First-principles data

At the DFT-HSE06 level, magnesium replacing aluminum paired with yttrium replacing aluminum in corundum (aluminium oxide) (charge +2, spin 3/2, about C1 symmetry, nucleus: O with 3 Al at 1.90 to 1.95 Å, 1 O at 2.18 Å and 1 Mg at 2.41 Å, 2.79 Å from the atom with the most spin) shows an isotropic ¹⁷O hyperfine constant A_iso of -19.1 MHz, an anisotropic ¹⁷O hyperfine coupling constant b (A∥ = a + 2b) of -33.3 MHz, an eQV_zz/h at the ¹⁷O nucleus of -9.85 MHz, an EFG asymmetry parameter η of 0.22, an atomic spin population (Voronoi partitioning) of 0.623 electrons and an integrated s spin density inside the atomic PAW sphere of 0.012 electrons.
At the PBEsol on HSE06 geometries level, indium replacing hafnium paired with nitrogen replacing oxygen in monoclinic hafnium dioxide (P21/c) (charge -1, spin 1/2, on the O site with 3 Hf at a mean 2.08 Å, about C1 symmetry, nucleus: O with 4 Hf at 2.14 to 2.26 Å, 2.99 Å from the atom with the most spin) (remark: this charge is never the stable one) shows an isotropic ¹⁷O hyperfine constant A_iso of -3.85 MHz, an anisotropic ¹⁷O hyperfine coupling constant b (A∥ = a + 2b) of -2.62 MHz and an atomic spin population (Voronoi partitioning) of 0.017 electrons.
According to PBEsol on HSE06 geometries, silver replacing zirconium in baddeleyite (zirconium oxide) (charge -2, spin 1/2, about C1 symmetry, nucleus: O with 3 Zr at 2.15 to 2.23 Å and 1 Ag at 2.21 Å, 2.21 Å from the atom with the most spin) has an isotropic ¹⁷O hyperfine constant A_iso of -44.2 MHz, an anisotropic ¹⁷O hyperfine coupling constant b (A∥ = a + 2b) of -20.3 MHz, an eQV_zz/h at the ¹⁷O nucleus of -2.22 MHz and an atomic spin population (Voronoi partitioning) of 0.129 electrons.